Compound  Symmetry  Method  Density of states within about 0.2 eV of the Fermi level [states/eV per atom]  Mean Fermi velocity [10⁵ m/s]
rhombohedral tungsten titanium carbide WTiC2  R-3m, #166  LDA  0.304  6.141